Simulation summary

Q: What does vdW-DF2 give for a neutral Se interstitial in Cs2SeCl6 [Fm-3m] (36-atom cell) (remark: doubtful)?
A: The total magnetic moment per cell is 0.249 Bohr magnetons and the largest local magnetic moment (spin contribution) is 0.041 Bohr magnetons.

Q: What does MS-B86bl give for Sb substituting for Mn (SbMn) in In2MnGeO6 [No. 146] (1/4 substitution) (remark: doubtful: the moment doesn't fit the electron count, so bands are partly filled on this k-mesh)?
A: The total magnetic moment per cell is 15.04 Bohr magnetons and the largest local magnetic moment (spin contribution) is 4.525 Bohr magnetons.

Q: What does r2SCAN give for Se substituting for N (site 1 of 4) in Sr2TaN3 [C2/c] (1 in 12)?
A: The total magnetic moment per cell is 1 Bohr magnetons and the largest local magnetic moment (spin contribution) is 0.122 Bohr magnetons.

Task: estimate the r2SCAN result for Al substituting for Cu (AlCu) (next to 6 Co and 6 Cu) in Cu2AgCo2 [No. 160] (1/14 substitution) (remark: doubtful).
Answer: total magnetic moment per cell 25.9 Bohr magnetons

Task: estimate the r2SCAN+rVV10 result for Sb substituting for Se (SbSe) in ZnMg2SSe2 [No. 36] (1/16 substitution).
Answer: total magnetic moment per cell 1 Bohr magnetons and largest local magnetic moment (spin contribution) 0.297 Bohr magnetons

Q: What does HSE06 give for a neutral Sr-on-Ba antisite in BaSrCoWO6 [F-43m] (40-atom cell) (remark: not the ground state)?
A: The total magnetic moment per cell is 12 Bohr magnetons and the largest local magnetic moment (spin contribution) is 2.734 Bohr magnetons.

Q: What does r2SCAN give for a neutral F interstitial defect (F_i) in CoRuSrO6 [No. 149] (27 atoms/cell) (remark: doubtful)?
A: The total magnetic moment per cell is 2 Bohr magnetons and the largest local magnetic moment (spin contribution) is 1.088 Bohr magnetons.

Task: estimate the HSEsol result for Mn substituting for Mg in Mg2PdZn5 [I4/mmm] (1 in 8) (remark: doubtful).
Answer: total magnetic moment per cell 4.176 Bohr magnetons

Task: estimate the r2SCAN result for Ge substituting for As (GeAs) (site 4 of 7) in Al2In6As7Sb [No. 156] (3.57% Ge doping) (remark: doubtful).
Answer: total magnetic moment per cell 0.009 Bohr magnetons and largest local magnetic moment (spin contribution) 0.001 Bohr magnetons

Q: What does r2SCAN give for Ca substituting for Sc (CaSc) (next to 6 Cl) in NiSc7Cl12 [No. 148] (1/14 substitution)?
A: The total magnetic moment per cell is 1 Bohr magnetons and the largest local magnetic moment (spin contribution) is 0.550 Bohr magnetons.

Task: estimate the rVV10 result for Se substituting for Cl (SeCl) (site 3 of 6) in FeCl3 [No. 1] (1/24 substitution).
Answer: total magnetic moment per cell 1 Bohr magnetons and largest local magnetic moment (spin contribution) 3.573 Bohr magnetons

Task: estimate the AM05 result for Pd substituting for Na in NaAlPb2O6 [R3] (1 in 4) (remark: doubtful: the moment doesn't fit the electron count, so bands are partly filled on this k-mesh).
Answer: total magnetic moment per cell 1.594 Bohr magnetons and largest local magnetic moment (spin contribution) 1.144 Bohr magnetons

Q: What does vdW-DF-cx give for Sn substituting for Ga (SnGa) in GeGa2O4 [No. 40] (1/12 substitution)?
A: The total magnetic moment per cell is 0.999 Bohr magnetons and the largest local magnetic moment (spin contribution) is 0.315 Bohr magnetons.

Task: estimate the PBEsol result for a neutral vacancy on the Al sublattice (VAl) in AlGa2InP4 [No. 25] (32 atoms/cell) (remark: doubtful).
Answer: total magnetic moment per cell 0.926 Bohr magnetons

Q: What does r2SCAN+rVV10 give for Au substituting for Ga (site 1 of 3) in Ga7Te10 [R32] (1 in 14) (remark: doubtful)?
A: The total magnetic moment per cell is 0.250 Bohr magnetons and the largest local magnetic moment (spin contribution) is 0.025 Bohr magnetons.

Task: estimate the PBEsol result for a neutral vacancy on the N sublattice (VN) in NiSrK2N6O12 [No. 202] (44 atoms/cell).
Answer: total magnetic moment per cell 5.001 Bohr magnetons and largest local magnetic moment (spin contribution) 1.335 Bohr magnetons